Ir(CH2CCH2)(CO)3* → Ir(CO)3* + CH2CCH2* on CH3C-precovered Ir(111) (6.2 CH3C/nm²), 1.61 nm² surface supercell by harmonic transition-state theory on optB88-vdW//rev-vdW-DF2 (remark: the same calculation in rev-vdW-DF2 missed its lab check on clean surfaces' barriers) → lg(k_rev/s⁻¹) at 300 °C, site-normalised, unit coverages 4.8
Ti on Ga's site near the interface of amorphous Al2O3 on β-Ga2O3(-201), 2.3 Å into the β-Ga2O3 from interface 1 by HISS (remark: one site in one model; shallow levels aren't counted) → stable charge state q for E_F at valence-band maximum of β-Ga2O3 1 e, favoured charge state q at E_F = E_CBM of β-Ga2O3 0.00 e